First-principles data

| compound | symmetry | system | functional | remark | result |
|---|---|---|---|---|---|
| ordered Mg<sub>0.75</sub>Cd<sub>0.25</sub>Te | P-43m | Li dopant on a Mg site (LiMg) | r2SCAN+rVV10 with HSE06 band edges | - | spectral width of the emission at T = 300 K (e⁻ capture, initial q = 0) 0.41 eV |
| ordered ZnTe<sub>0.5</sub>Se<sub>0.5</sub> | R3m | self-trapped electron | r2SCAN+rVV10 | no self-trapped carrier was found | polaron stabilization energy 0.00 eV |
| Ag<sub>3</sub>Pt | Pm-3m | (110) surface, half a layer of PtAg termination above 2 Ag | r²SCAN | - | out-of-plane displacement of outer platinum atoms (positive away from the slab centre) -0.27 Å; out-of-plane displacement of outer silver atoms (positive away from the slab centre) -0.12 Å |
| AgSiF5(110) | C2/c, no. 15 | F termination above Ag and, on the other side, F termination above F | r²SCAN | - | γ<sub>avg</sub> 0.27 J m⁻²; position of filled surface states above the valence band edge 0.18 eV; E<sub>CBM</sub> − E<sub>SS</sub> (lowest unoccupied surface state) 0.36 eV; average of the principal surface stresses (mean of both faces, tension positive) 0.0 N/m |
| BaAs<sub>2</sub>O<sub>6</sub> | C2/c | self-trapped electron | r²SCAN | - | polaron stabilization energy 0.84 eV; level depth from the CBM (E<sub>CBM</sub> − E) 2.61 eV; lattice distortion energy 1.77 eV; hopping energy barrier E<sub>hop</sub> 0.48 eV |
| zinc-blende Si<sub>0.5</sub>Ge<sub>0.5</sub> | - | H interstitial (H<sub>i</sub>), ordered alloy structure | HSE | shallow levels aren't counted | highest charge state in which the defect is stable 1 e; lowest stable charge state q<sub>min</sub> -1 e |
| Sb<sub>3</sub>AsSe<sub>6</sub> | P2<sub>1</sub>/m | (10-1) surface, Se termination above Sb, Se and Sb, from the bulk band edges | r2SCAN+rVV10 | - | ionization potential (IP) 5.09 eV |
| K<sub>4</sub>(H<sub>2</sub>P<sub>2</sub>O<sub>7</sub>)<sub>2</sub>·H<sub>2</sub>O | C2/c | Li interstitial (Li<sub>i</sub>), at the chemical potential limit most favorable to the defect | r2SCAN with HSE06 band edges | further charges may be stable | charge-state +1 formation energy (E<sub>F</sub> at the VB maximum) -2.37 eV |